DFT results

r2SCAN+rVV10//rev-vdW-DF2 gives the Al(CH₃)₃F* fragmentation step giving Al(CH₃)₂F* + CH₃* on a RuAl(110) slab with an Al/Ru mixed termination (remark: the same calculation in rev-vdW-DF2 missed its lab check; a bond is so stretched that an adsorbate may be little more than its pieces; the slab's lower magnetic state isn't used) an E_TS − E_IS, with the adsorbed reactant as initial state of 0.12 eV.